We ran PBEsol ΔSCF on r2SCAN geometries on interstitial H paired with a N-for-O substitution in monoclinic HfO2 (charge 0, on the O site with 3 Hf at 2.04 to 2.14 Å, atom: Hf with 6 O at 2.07 to 2.21 Å, 1 N at 2.11 Å and 1 H at 2.37 Å, 2.1 Å from the defect) (remark: such values missed their lab check, which had only other elements; the frozen core may make Hf's shifts 10 to 20% too large) and found that its Hf 4f BE shift vs. pristine crystal is -0.19 eV.